DFT results

We ran HSE06 on Pd incorporated on the Si sublattice in 3C-SiC and found that its emission bandwidth at room temperature for electron capture by a center of charge +1 is 0.39 eV.

We ran PBEsol ΔSCF on r2SCAN+rVV10 geometries on a surface Ti atom (bonded to 8 Si, and to Cl of the adsorbate; level with the adsorbate-free surface's top heavy atom; one of 3 alike) beside reacted SiHCl3 (split into Cl2HSi (on Si and Ti) and Cl (on Ti)) on clean C54-TiSi2(001) slab (adsorbed at an areal density of 0.64/nm²) (remark: its lab check passed, but had no case like this; the thin slab distorts; the surface is metastable, as it has a lower form; its calibration, in a metal, may not carry over; other products may be lower) and found that its Ti 2p3/2 core-level binding energy relative to E_F (calibrated against one experimental peak) is 453.89 eV.

When P on N's site in wurtzite AlN in P63mc (charge 0, atom: Al with 3 N at 1.87 to 1.88 Å and 1 P at 2.18 Å, 2.2 Å from the defect) is calculated with PBEsol ΔSCF on r2SCAN geometries (remark: such values missed their lab check, which had only other elements), the Al 2p core-level shift (CLS) referenced to the ideal bulk crystal is -0.46 eV.

When the reaction [C5H7O2]* + Ru(C6H6)(chd) → [C5H7O2]Ru(C6H6)* + chd (Ru(C6H6)(chd) = (benzene)(1,3-cyclohexadiene)ruthenium) at a full inhibitor layer of acetylacetone (enol) (bound by Hacac → C5H7O2* + ½ H2; 3.4 per nm²), less one molecule per cell, on bare TiN(100) (1.78 nm² cell) is calculated with optB88-vdW//r2SCAN+rVV10 (remark: not checked against measurements), the ΔE_rxn (separated reactants → adsorbed products) is 0.73 eV.

When the intrinsic stacking fault on (111) in C in Fd-3m (2% biaxial tensile strain in the plane, periodic repeat of 47 Å) is calculated with r2SCAN (remark: not checked against measurements), the calculated band gap of the perfect crystal is 4.250 eV.

When the gas-phase dissociative ionization e⁻ + NMe2Pr → (CH3)2NCHCH2CH3 + H⁺ + 2 e⁻ (parent molecule: N,N-dimethylpropylamine) is calculated with PBE0-D3(BJ)//ωB97X-D3(BJ), the 0 K thermochemical threshold energy is 17.34 eV.

We ran rev-vdW-DF2//r2SCAN+rVV10 on the reaction Hf* + F* + CH3OH(g) → Hf(OCH3)* + HF(g) at a top Hf atom (originally bonded to 6 F) on amorphous HfF4 (1.39 nm² cell) (remark: not checked against measurements; one site of one small amorphous model) and found that its ligand uptake energy (negative = exothermic) is 0.01 eV.

When the reaction [C2H2N3]* + MoO2Cl2 → Cl* + [C2H2N3]MoO2Cl at a full inhibitor layer of 1,2,4-triazole (bound by triazole + OH* → C2H2N3* + H2O; 3.4 per nm²) on amorphous SiO2 with 4.1×10¹⁴ OH/cm² (1.45 nm² supercell) is calculated with HSE06-D3(BJ)//r2SCAN+rVV10 (remark: not checked against measurements; from a constrained structure, not a true saddle; one patch of a glass that a learned potential made; the slab has a lower form), the ΔE‡ relative to the separated reactants is 0.60 eV and the activation barrier from the adsorbed state is 1.74 eV.

When adsorbed Mo(cyclo-C(CH2CH2)CHCHCHCH) on the (110) facet of molybdenum is calculated with rev-vdW-DF2, the shortest adsorbate-surface Mo-Mo bond length is 2.40 angstrom, the minimum adsorbate–surface C–Mo distance is 2.18 angstrom, the minimum adsorbate–surface H–Mo distance is 2.03 angstrom, the longest intra-adsorbate C-C bond length is 1.54 angstrom, the r(C–H) within the adsorbate is 1.18 angstrom and the r(Mo–C) within the adsorbate is 2.56 angstrom.

When an ordered monolayer of the phosphonic acid C18H39O3P (R-PO(OH)2 → RPO3H* + H*, R = octadecyl, H* on a surface anion) on bare rutile SnO2(110) (coverage 2.33 molecules nm⁻², 1 per surface cell) is calculated with rev-vdW-DF2 (remark: this kind of calculation missed its lab check; sensitive to the slab's thickness; protons moved, so the layer isn't quite the equation's product), the monolayer thickness (top atom of the uncoated surface to top atom of the molecules, excluding H) is 11.3 angstrom.

We ran r2SCAN+rVV10 on monoclinic (P21/c) HfO2 with Y on 12.5% of the cation sites and compensating vacancies on 3.12% of the O sites, with the dopants clustered on neighbouring sites (supercell of Hf28Y4O62, σ_ij = 0 for all components) (remark: not checked against measurements) and found that its smallest pseudocubic lattice constant is 5.152 angstrom, its intermediate pseudocubic lattice parameter is 5.191 angstrom and its longest pseudocubic lattice parameter is 5.310 angstrom.

When a 6-atom Cu cluster on bare Ge(100), with buckled dimers (p(2×2)) (unreacted with the surface) is calculated with rev-vdW-DF2 (remark: the same calculation in r2SCAN+rVV10 missed its lab check; an atom lies within the surface), the energy of the heaped or upright form less the flat-lying form is -0.26 eV.

We ran transition-state theory on CCSD(T)//PBE0-D3(BJ) on the gas-phase reaction ZnEt2 → ZnHEt + C2H4 (remark: not checked against measurements) and found that its decadic logarithm of k∞ in s⁻¹ at a temperature of 200 °C is -8.5, its decadic logarithm of k∞ in s⁻¹ at a temperature of 300 °C is -4.8 and its decadic logarithm of k∞ in s⁻¹ at a temperature of 400 °C is -2.2.

When slip by 1/3[1-100] on (0001) in GaN in P63mc (glide set, ε_⊥ = −3% (tension positive), work against the corresponding fixed normal stress included) is calculated with HSE06 on r2SCAN geometries (remark: not checked against measurements), the unstable stacking-fault energy, relaxed only along the normal is 2184 mJ/m² and the generalized stacking fault energy (GSFE) at the end of the slip path, relaxed only normal to the fault plane is 91.6 mJ/m².

When a van der Waals stack of two oppositely oriented ZrSe2 monolayers in the AbC AcB arrangement (stacking read from the bottom up, capitals denote anions, doped in a symmetric double-gate geometry, carrier temperature 300 K, ions clamped, steps taken as upper minus lower vacuum after extrapolating each to halfway between the outermost atomic planes) is calculated with rev-vdW-DF2 (remark: the same calculation in r2SCAN+rVV10 missed its lab check), the potential step at an n-type carrier density of 3×10¹³ cm⁻² is 25.3 mV.

We ran rev-vdW-DF2 on In in place of one Rh atom in the top plane of the Rh(100) surface and found that its In height above the topmost atoms of the clean surface is 0.49 angstrom, its deviation of the indium atom from the regular lattice position is 0.49 angstrom, its nearest-neighbor In–Rh distance is 2.78 angstrom, its net Bader charge of In is 0.53 e and its maximum relaxation distance of any host atom is 0.05 angstrom.

When the initial uptake of MoO2Cl2 after the inhibitor pyridine (100 Pa; a full layer wherever it stays) on clean Cu(111) vs. amorphous HfO2 with 6.7 OH/nm² (precursor supplied at 10 Pa) is calculated with transition-state theory on optB88-vdW//r2SCAN+rVV10 (no better than guessing on published processes) (remark: r2SCAN+rVV10 missed its lab check on sticking probabilities; first steps on ideal surfaces, not a film's selectivity; one patch of a glass that a learned potential made; the limits are for a further step that takes 1 s or no time; this approach missed its lab check on selectivity), the lower bound on log10 of the ratio of uptake rates, Cu(111) to HfO2, at 250 °C is -5.7, the lower bound on log10 of the ratio of uptake rates, Cu(111) to HfO2, at 400 °C is -8.2, the lower bound on log10 of the ratio of uptake rates, Cu(111) to HfO2, at 550 °C is -9.6, the upper limit of log10 of the uptake rate on Cu(111) over that on HfO2 at 250 °C is 0.0, the upper limit of log10 of the uptake rate on Cu(111) over that on HfO2 at 400 °C is -0.1 and the upper limit of log10 of the uptake rate on Cu(111) over that on HfO2 at 550 °C is -0.3.

When an ordered monolayer of the phosphonic acid C10H6F17O3P (R-PO(OH)2 → RPO3* + H2, R = 1H,1H,2H,2H-perfluorodecyl) on bare (0001)-oriented ruthenium surface (coverage 2.65 molecules nm⁻², 1 per surface cell) is calculated with rev-vdW-DF2 (remark: this kind of calculation missed its lab check; such changes were mostly too negative), the work-function modification Δϕ due to the coating is 0.68 eV.

We ran binary-encounter-Bethe (BEB) theory on Hartree-Fock orbitals with an ωB97M-V threshold on gaseous Si(iPr)3 (name: triisopropylsilicon) (remark: not checked against measurements) and found that its electron-impact total ionization cross section (TICS) at 50 eV is 26.4 Å², its electron-impact total ionization cross section (TICS) at 70 eV is 27.8 Å², its electron-impact total ionization cross section (TICS) at 100 eV is 26.8 Å², its electron-impact total ionization cross section (TICS) at 200 eV is 21.0 Å², its electron-impact total ionization cross section (TICS) at 500 eV is 12.1 Å² and its electron-impact total ionization cross section (TICS) at 1000 eV is 7.32 Å².

When near-interfacial O_i defect in an a-Al2O3/a-InGaZn4O7 stack (d = 5.4 Å from interface 2 into a-Al2O3, bonding: 1 O (q = +2), 4 Al (q = -2)) is calculated with HSE06 (remark: one site in one model), the net magnetic moment (spin only) in charge state +2 is 2 Bohr magnetons, the nearest-neighbor distance of the O atom, to O, charge state +2 is 1.199 angstrom, the atomic charge of O in the intrinsic atomic orbital basis, charge state +2 is 0.17 e and the largest Hirshfeld atomic magnetic moment, on O, in charge state +2 is 1.03 Bohr magnetons.

We ran RPBE ΔSCF on r2SCAN+rVV10 geometries on a surface Al atom (bonded to 9 Al, and to Cl of the adsorbate; 0.2 Å above the adsorbate-free surface's top heavy atom) beside reacted SiH2Cl2 (split into ClH2Si (on Al) and Cl (on Al)) on bare (111)-oriented aluminum surface (adsorbed at an areal density of 0.91/nm²) (remark: its lab check passed, but had no case like this; other products may be lower) and found that its Al 2p3/2 core-level binding energy relative to E_F (calibrated against one experimental peak) is 73.04 eV and its XPS chemical shift of Al 2p3/2 from the substrate component is 0.39 eV.

When the first transition state in the aqueous cleavage of the Si-O bond of SiF3-OB(OH)3⁻ (a cluster model of borosilicate glass) by water (helped by H3PO4) (3 further explicit waters, etchant at 1 mol/L, associative path; at this point: Si-O forms) is calculated with ωB97M-V/SMD//B3LYP-D4, the Si–O(leaving group) Wiberg bond index is 0.84, the central Si atomic charge (IAO) is 2.07 e, the IAO atomic charge on the departing O atom is -0.90 e and the Si-O WBO (bond being formed) is 0.14.

We ran HSE06-D3(BJ) on r2SCAN+rVV10 geometries on an antiparallel bilayer of WS2 in AbA AcA stacking (sites lettered from the bottom, anions in capitals) (remark: not checked against measurements; sensitive to the layer spacing, which this method didn't relax) and found that its energy measured from that of the AbA BaB registry is 118.91 meV per unit cell.

When oxygen vacancy near the a-Al2O3/a-In3GaZn2O8 interface (6.6 Å into the amorphous In3GaZn2O8 from interface 2, total charge 0, reaction: the O vacancy + H2 → 2 H on its cations) is calculated with r2SCAN+rVV10 (remark: one path at one site in one model; the H2 is bound to the site; an end point may not be fully relaxed; not checked against measurements), the energy of the final state with respect to the neutral site plus free H2 is 0.53 eV.

When one K atom on free-standing monolayer h-BN with a six-atom hole (one ring) (at the transition state for passing through) is calculated with r2SCAN+rVV10 (remark: the saddle is unconfirmed), the absolute out-of-plane displacement from the sheet mid-plane is 0.00 angstrom, the net Bader charge of K is 0.83 e, the m_Hirshfeld(K) is 0.10 Bohr magnetons, the net magnetic moment (spin) is 1 Bohr magnetons, the r_min(K–N) is 2.80 angstrom and the r_min(K–B) is 2.88 angstrom.

When the loss of one H atom from adsorbed AlH2Cl to the Al/Rh-terminated RhAl(110) surface, leaving AlHCl* and H* is calculated with harmonic transition-state theory on rev-vdW-DF2 (remark: this method missed its lab check on barriers; an earlier saddle may be higher), the log10 of the forward rate constant in s⁻¹ at 200 °C is 13.0, the log10 of the forward rate constant in s⁻¹ at 300 °C is 13.0, the log10 of the forward rate constant in s⁻¹ at 400 °C is 13.0 and the log10 γ at 300 °C, γ = reaction probability per gas-surface collision is 0.0.

When alpha-BaAl2Ge2 (after r2SCAN structural relaxation, unit cell with b < a < c) is calculated with LAK + Boltzmann transport with a constant mean free path (remark: not checked against measurements; its Fermi surface is small, so slight doping could change this greatly), the orbital contribution to the transverse MR ratio (3-axis avg., B·λ = 100 T·nm) is 5.5 %, the orbital contribution to the transverse MR ratio (3-axis avg., B·λ = 1000 T·nm) is 290 %, the orbital Δρ_∥/ρ_0 averaged over three axes at Bℓ = 100 T·nm is 0.49 % and the orbital Δρ_∥/ρ_0 averaged over three axes at Bℓ = 1000 T·nm is 3.6 %.

When an O vacancy near the interface of amorphous SiO2 on amorphous InGaZnO4 (1.3 Å into the amorphous SiO2 from interface 2, total charge +1, reaction: among the atoms of Si-H-Si, a step that breaks In-O, Zn-O, Zn-O, O-Si and Si-H and forms In-O, Zn-O, Si-Si and O-H) is calculated with r2SCAN (remark: one path at one site in one model; a more direct path may be much lower; the products have a lower arrangement; only H's modes are counted; not checked against measurements), the ZPE correction to the forward barrier (H) is -0.081 eV, the zero-point energy correction to the forward activation energy, with deuterium is -0.057 eV, the change in reverse barrier height due to zero-point energy, H case is -0.128 eV, the zero-point shift of the backward barrier, ²H is -0.091 eV, the zero-point vibrational energy (ZPVE) correction to the energy of reaction, with H is 0.047 eV and the ZPE correction to ΔE_rxn with D in place of H is 0.033 eV.

When an In atom (bonded to 5 O; 3.65 Å from the defect) at interstitial H (charge -1; as a hydroxyl; nearest metals Ga at 2.5 Å, Zn at 2.6 Å, Ga at 2.6 Å, In at 2.8 Å and Ga at 3.0 Å) in amorphous InGaZnO4 (cooled at 270 K/ps) is calculated with LAK on r2SCAN geometries (remark: such values missed their lab check, which had only other elements; a learned potential made the glass; metals trap two of the electrons, and in HSE06 such forms are almost never as stable as charge +1; includes a lasting rearrangement of the glass), the ¹¹⁵In quadrupole coupling C_Q (eQV_zz/h) is 171 MHz.

When e + OsF4 → F + OsF3+ + 2e (dissociative ionization, gas phase) is calculated with B2GP-PLYP-D3(BJ)//ωB97X-D3(BJ) (remark: not checked against measurements; a ground state's spin is unsure), the 0 K thermochemical threshold energy is 13.90 eV.

We ran r2SCAN on an O atom (bonded to 1 In and 2 Ga at 1.84 to 2.19 Å) in amorphous In-Ga-Zn oxide (In:Ga:Zn = 1:3:2) (defect-free, quenched sample 5) (remark: such values missed their lab check; a learned potential made the glass) and found that its nuclear quadrupole coupling constant C_Q of ¹⁷O is 4.34 MHz and its quadrupole asymmetry parameter η is 0.82.

When a vacancy of Pd in free-standing monolayer PdSe2 (pentagonal) is calculated with HSE06 (remark: such values missed their lab check), the charge-state transition level (2-/-) referenced to the VBM is 2.44 eV, the charge-state transition level (2-/-) under the CBM is -0.23 eV and the vacuum-referenced (-1/-2) charge transition level is -3.54 eV.